amorphous InGaO_x (In/Ga = 2/1), O atom (neighbours Ga at 1.86 Å (which has 4 O), Ga at 1.89 Å (6 O), In at 2.17 Å (6 O)), defect-free, quenched sample 8, 1 eV broadening, energy scale calibrated to ZnO's measured peak / LAK with a full core hole on r2SCAN geometries (remark: such values missed their lab check; a learned potential made the glass) / oxygen K-edge photoabsorption onset (defined by σ reaching 0.25 Mb): 532.56 eV / O K-edge absorption centroid position in the 528–548 eV window: 538.65 eV / O K-edge XAS peak position (1st of 2 peaks): 534.9 eV / energy position of oxygen K-edge XANES peak 2 of 2: 539.2 eV
breaking of the Si-Ge bond in a cluster model of SiGe, SiF₃-Ge(SiH₃)₃, on reaction with HF in the aqueous phase, 3 further explicit waters, etchant at 1 mol/L, an alternative to the lowest path found, associative path / ωB97M-V/SMD//B3LYP-D4 (remark: this method missed its lab check; ωB97M-V's barriers for Ge and SiGe are far above those from measured etch rates) / largest free energy barrier at 25 °C measured from the reactants or any preceding minimum: 71.3 kJ/mol
gaseous AsOF2, name: difluorooxoarsenic / G0W0@ωB97X-D3(BJ)//ωB97X-D3(BJ) (remark: not checked against measurements) / vertical ionization energy from occupied level 1 (counted from the HOMO, degenerate levels as one): 12.3 eV / vertical ionization energy from occupied level 2 (counted from the HOMO, degenerate levels as one): 12.6 eV / vertical ionization energy from occupied level 3 (counted from the HOMO, degenerate levels as one): 12.9 eV / vertical ionization energy from occupied level 4 (counted from the HOMO, degenerate levels as one): 13.4 eV / vertical ionization energy from occupied level 5 (counted from the HOMO, degenerate levels as one): 14.0 eV / vertical ionization energy from occupied level 6 (counted from the HOMO, degenerate levels as one): 15.2 eV
(0001) face of β-Si₃N₄ bearing 6.0 NH₂ and 6.0 NH per 100 Å², reaction N-H* + W(NtBu)2(NMe2)2 → N-W(NtBu)(NHtBu)(NMe2)2* (addition across a double bond), 1.50 nm² cell / r2SCAN+rVV10 (remark: charges from the smooth valence density) / atoms-in-molecules (Bader) charge on the reacting hydrogen in the activated complex: 0.49 e / atoms-in-molecules (Bader) charge on the reacting tungsten in the activated complex: 2.50 e
Mo(110), with half a layer of O in threefold hollows (2×1), etch step *Mo + *OH + HBr(g) → *Mo-Br + H2O(g) (HBr turning OH into H2O; once the site has reacted with 1 HBr), 1.12 nm² cell / r2SCAN+rVV10 (remark: not checked against measurements; other bonds change too) / reaction energy ΔE = E(separated products) − E(separated reactants), best site found: -0.79 eV
the aqueous cleavage of the Si-N bond of Si(OH)F2-NHSiH3 (a cluster model of silicon nitride) by H2F3⁻, 3 further explicit waters, etchant at 1 mol/L, associative path / ωB97M-V/SMD//B3LYP-D4 (remark: this method missed its lab check; ωB97M-V's Si-N barriers are far below those from measured etch rates) / ΔG‡ component at 25 °C from the electronic energy in vacuum: -107.1 kJ/mol / continuum solvation component of the Gibbs free energy barrier at 25 °C: 59.8 kJ/mol / zero-point vibrational energy (ZPVE) contribution to the Gibbs energy of activation at 25 °C: 12.4 kJ/mol / thermal correction to ΔH‡ at 25 °C (ZPE not included): -2.0 kJ/mol / entropic barrier −TΔS‡ at 25 °C: 60.8 kJ/mol
Cl-covered Si(001)-2×1, band of the antisymmetric deformation of GeH3 bonded to Ge (2 modes per cell) at the reacting site after the step GeH4(g) + Cl* → GeH3* + HCl(g) (at a surface Ge atom next to Si), 2.4 nm² cell / DFT (PBEsol) (remark: not checked against measurements; the product may have lower forms) / out-of-plane IR intensity per cell: 0.2 km/mol
Ga vacancy near the pseudomorphic Al₀.₂₅Ga₀.₇₅N/GaN(0001) interface, 4.2 Å into the Al0.25Ga0.75N from interface 1, the Ga face, (0001), of GaN against Al0.25Ga0.75N, at a site bonded to 4 N / HISS (remark: one site in one model; a metastable level in HSE06; the defect moves or rebonds away from this site; not converged with the cell's size; the same calculation in HSE06 missed its lab check) / +3/+2 trap level above the GaN valence band edge: 1.39 eV
reactant complex of the gas-phase abstraction Rh(EtCp)(chd) + Br → Rh(cyclo[CH2CHCHCHCHCH])(EtCp) + HBr, doublet; chd: 1,3-cyclohexadiene / PW6B95-D3(BJ)//ωB97X-D3(BJ) (remark: not checked against measurements) / enthalpy minus the summed enthalpies of the isolated reactants, all at 298 K: -133.6 kJ/mol
first transition state (TS1) along the pathway by which HF breaks the Ga–As bond of Ga(OH)₂(H₂O)-AsH₂ (a cluster representing GaAs) in water, 6 further explicit waters, etchant at 1 mol/L, a path on which the metal first binds the new group; at this point: Ga-F forms / B3LYP-D4/C-PCM / interatomic distance r(Ga-As) for the bond to the departing group: 2.424 Å / imag. freq. (abs. value): 106 cm⁻¹ / forming Ga–F bond distance: 2.388 Å / angle between the incoming and leaving groups at the reaction center: 85 degrees
the reaction CH2NH2* → CH2* + NH2* on Al/Cu-terminated θ-CuAl2(101) / RPBE//rev-vdW-DF2 / barrier height from the adsorbed reactant to the transition state: 1.26 eV
Ti-O bond scission in Ti(OSiH₃)₂(OH)-OSiH₃ (Ti silicate cluster model) by aqueous HF in the presence of H₃O⁺, 3 further explicit waters, etchant at 1 mol/L, its parts already together, a path on which the metal first binds the new group / ωB97M-V/C-PCM//B3LYP-D4 (remark: this method missed its lab check; the change with temperature is unreliable; the metal has fewer neighbors than in many solids, so may react far more easily than its film; the metal may hold too few waters; ωB97M-V's barriers on metals are below measured ones; forms with a further bridge, which can be much lower, were left out) / per-bond log10 TST rate (rate in s⁻¹) for 1 M preassociated etchant at T = 80 °C: 7.3
CH₃CH₂CH₃* → CH₃CHCH₃* + H* on W(110) / rev-vdW-DF2 (remark: not checked against measurements) / reaction energy for separately adsorbed reactants and products: -0.45 eV
Ni(CO)₄_ad on the NiSi(111) facet terminated by both Ni and Si in the presence of 7.8 preadsorbed nickel atoms per nm², 1.16 nm² cell / r2SCAN+rVV10//rev-vdW-DF2 (remark: the same calculation in rev-vdW-DF2 missed its lab check on clean surfaces; an adsorbed state may be short-lived; it may split as it lands) / adsorbate binding energy (negative = attractive): -3.18 eV
zinc-blende gallium arsenide, Va_{Ga}–As_{Ga} pair, charge 0, spin 1/2, about C1 symmetry, nucleus: As with 4 Ga at 2.45 to 2.47 Å, 4.05 Å from the atom with the most spin / HSE06 hybrid DFT (remark: probably depends on the cell's size; rough, as it's sensitive to the k-mesh) / quadrupole coupling constant e²qQ/h of ⁷⁵As: 9.98 MHz / asymmetry parameter of the electric-field-gradient (EFG) tensor: 0.49
wurtzite zinc oxide (P6₃mc), Na_{Zn}–Cu_{Zn} pair, charge 0, spin 1, about Cs symmetry, nucleus: Zn with 4 O at 1.96 to 1.97 Å, 3.25 Å from the atom with the most spin, mean of 2 alike / r2SCAN on HSE06 geometries (remark: the isotropic part lacks core polarization) / ⁶⁷Zn Fermi contact parameter a: -4.44 MHz / ⁶⁷Zn dipolar hyperfine coupling T (A∥ = a_iso + 2T): 0.65 MHz
bare cubic TaN(100), distorted, Cl atom (bonded to Ta of the surface; one of 3 alike) of reacted PCl3 (split into P (on N and Ta) and 3 × Cl (on Ta)), coverage 0.65 per nm² / r2SCAN+rVV10 (remark: the thin slab distorts; the surface is metastable, as it has a lower form; other products may be lower) / adsorbate–surface Cl–Ta bond length: 2.36 Å / vertical position with respect to the top non-H surface atom prior to adsorption: 1.8 Å
substitutional phosphorus on an tantalum site in a-TaB₂, mean over sites / r2SCAN meta-GGA (remark: not checked against measurements; a learned potential made the glass; sites were chosen for an easy hop of the host's atom) / jump barrier into an adjacent tantalum vacancy: 0.55 eV
gas-phase reaction Hf(N(CH₃)₂)4 + Si₂H₆ → HfH(N(CH₃)₂)3 + CH₃N(CH₃)SiH₂SiH₃ / PW6B95-D3(BJ)//ωB97X-D3(BJ) (remark: not checked against measurements; the saddle lies below the separated products) / enthalpic barrier at 298 K from infinitely separated reactants along the singlet reaction path: 5.5 kJ/mol
Al₈SbAs₇ (F-43m), Coᵢ defect, an ordered alloy, in the growth that favours it most, with chemical potentials relative to the elements of -0.55 eV for Co / r2SCAN with HSE06 band edges (remark: a lower state may be missing; not checked against measurements) / defect formation energy of the +1 charge state for E_F at the valence band edge: 1.11 eV / defect formation energy of the 0 charge state for E_F at the valence band edge: 2.71 eV / defect formation energy of the -1 charge state for E_F at the valence band edge: 4.39 eV / defect formation energy at mid-gap: 1.94 eV
amorphous In-Ga-Zn oxide (In:Ga:Zn = 1:1:2), O atom (neighbours Ga at 1.87 Å (which has 4 O), Zn at 1.90 Å (3 O), Zn at 2.00 Å (4 O), Zn at 2.38 Å (4 O)), defect-free, quenched sample 5, 1 eV broadening, energy scale calibrated to ZnO's measured peak / LAK with a full core hole on r2SCAN geometries (remark: not checked against measurements; a learned potential made the glass) / absolute height of the 1st of 2 peaks in the oxygen K-edge absorption spectrum: 1.38 Mb / O K-edge XANES peak height (absolute cross section, 2nd of 2 peaks): 0.42 Mb
Si–O bond-breaking reaction in the etching of SiO₂ by aqueous HF₂⁻ with NH₄⁺, modeled by the Si(OSiH₃)(OH)₂-OH cluster, 3 further explicit waters, etchant at 1 mol/L, its parts already together, associative path / ωB97M-V/SMD//B3LYP-D4 (remark: this method missed its lab check) / electronic energy of the entrance-channel complex relative to the separated-reactant asymptote: -56.1 kJ/mol / electronic energy of the first saddle point (Si–F bond making with H transfer) relative to the separated-reactant asymptote: -20.9 kJ/mol / electronic energy ΔE of the first intermediate (an adduct) with the separated reactants as zero: -45.8 kJ/mol / electronic energy of the adduct intermediate IM2 with respect to the separated reactants: -51.4 kJ/mol / electronic energy of INT3 (adduct) relative to the separated reactants: -52.4 kJ/mol / ΔE(TS3, Si–O cleavage) relative to isolated reactants: -47.1 kJ/mol
diffusion of the pair of substitutional Ti and a vacancy on Al sites along the Σ11 (113)[1-10] symmetric tilt grain boundary in L12 Al3Sc / r2SCAN meta-GGA (remark: not checked against measurements; not relaxed in its magnetic state; a lower path may exist) / energy barrier to migration along [1-10]: 0.98 eV / energy barrier to migration along [33-2]: 1.48 eV / excess migration barrier over bulk for the easiest direction: -0.18 eV / migration barrier in the easiest direction minus the bulk's, plus the segregation energy: -0.40 eV
alpha-Al2O3 (R-3c), Y on Al's site next to a vacancy of O, charge -1, spin 1/2, about C1 symmetry, nucleus: O with 4 Al at 1.84 to 2.07 Å, 3.19 Å from the atom with the most spin / r2SCAN on HSE06 geometries / ¹⁷O C_Q: 2.33 MHz / atomic spin population (Voronoi partitioning): 0.054 electrons
SiO₂ layer on the (1-100) surface of GaN, Si atom (bonded to 3 O at 1.57 to 1.85 Å and 1 N at 1.79 Å; 2.2 Å from the defect's centre; 0.7 Å into the amorphous SiO2 from the interface) at an O vacancy (charge +2; 1.4 Å into the amorphous SiO2 from the interface) in a stack / PBEsol ΔSCF on HSE06 geometries (remark: atoms' shifts narrowly missed their lab check; one small model of the interface; the frozen core made Si's shifts 12% too large in test molecules; not converged with the cell's size) / Si 2p core-level shift relative to the same atom in the defect-free structure: 1.84 eV / Si 2p core-level shift in the initial-state approximation, with respect to the same atom in the absence of the defect: 2.14 eV
monoclinic Hf₀.₅Zr₀.₅O₂, space group P21/c, with Ca on 3.12% and Ta on 6.25% of cation sites, stress-free, one quasi-random Zr15Hf14Ta2CaO64 cell / r2SCAN+rVV10 / effective number of nearest neighbors of Ta: 6.7 / mean bond distance of Ta to its bonded neighbours: 2.047 Å / effective number of nearest neighbors of Hf: 6.7 / mean bond distance of Hf to its bonded neighbours: 2.127 Å / effective number of nearest neighbors of Zr: 6.7 / mean bond distance of Zr to its bonded neighbours: 2.138 Å
p(2×2)-O on Ru(0001) at a quarter monolayer in hcp hollows, band of the rock of CH3 bonded to C (mixed with the twist of CH2 bonded to C and two Ru; the 4th highest in wavenumber of 4 such; one mode per cell) at the reacting site after the step ZnEt2 → ZnEt* + Et*, 1.0 nm² cell / rev-vdW-DF2 (remark: such values missed their lab check in r2SCAN+rVV10; the product may have lower forms) / harmonic wavenumber: 852 cm⁻¹
CH₃C* dissociation into CH₃* and C* on Mo/Si-terminated t-MoSi₂(110) / rev-vdW-DF2 / breaking C–C bond length in the transition state: 2.24 Å / modulus of the imaginary harmonic frequency of the transition structure on a rigid slab: 554 cm⁻¹ / Bader charge on the adsorbate in the transition state (net): -2.07 e / ZPE correction to the forward barrier: -0.10 eV
gas-phase dissociative ionization e⁻ + LaCl2(NHtBu) → LaCl(NHtBu) + Cl⁺ + 2 e⁻ / CCSD(T)//ωB97X-D3(BJ) (remark: not checked against measurements) / thermochemical threshold at 0 K: 18.18 eV
aqueous cleavage of the Ge-S bond of Ge(OH)3-SGeH3 (a cluster model of sulfur-passivated germanium) by HF, 3 further explicit waters, etchant at 1 mol/L, associative path / LC-ωPBE-D3(BJ)/SMD//B3LYP-D4 (remark: this method missed its lab check) / largest free energy barrier at 25 °C measured from the reactants or any preceding minimum: 70.2 kJ/mol / log10 of the Eyring rate constant per bond (s⁻¹) at 25 °C and 1 M etchant: 0.5
Rh(acac)(CO)₂* → Rh(CH₃C(O)CHC(CH₂)O)(CO)₂* + H* on Rh(111) with 11.4 preadsorbed Al atoms per nm², 1.57 nm² cell, acac: acetylacetonate / optB88-vdW//rev-vdW-DF2 (remark: the same calculation in rev-vdW-DF2 missed its lab check on clean surfaces' barriers; the surface itself rearranges; a bond is so stretched that an adsorbate may be little more than its pieces; it may split as it lands; the layer has a lower arrangement that the search missed; the search may have missed a lower arrangement of the layer; further bonds break past the saddle) / barrier height from the adsorbed reactant to the transition state: 1.30 eV
isolated Sb adatom at the A-type step (square microfacet) of Ag(111) / RPBE / step attachment energy at the ascending step edge, relative to the terrace (negative if bound to the step): -0.677 eV